| formula | case | functional | remark | log10(rate on O-covered W / rate on HfO₂) at 250 °C | log10(rate on O-covered W / rate on HfO₂) at 400 °C | log10(rate on O-covered W / rate on HfO₂) at 550 °C |
|---|---|---|---|---|---|---|
| W(110) surface with a (2×1) half layer of O in threefold sites versus amorphous HfO₂ having 6.7 OH per nm² | initial uptake of MoO2Cl2 with no inhibitor, gas-phase precursor at a pressure of 10 Pa | transition-state theory on r2SCAN+rVV10 (no better than guessing on published processes) | this method missed its lab check on sticking probabilities; first steps on ideal surfaces, not a film's selectivity; one patch of a glass that a learned potential made; this approach missed its lab check on selectivity | 0.0 | 0.0 | -0.9 |